DFT results

wurtzite beryllium telluride, (11-20)-plane biaxial strain: +1.5%, cell clamped out of plane by DFT (r2SCAN) => nearest-neighbor distance averaged over all atoms 2.467 Å, shortest Te–X distance (X in the first shell) 2.467 Å, longest Te–neighbour distance in the first coordination sphere 2.495 Å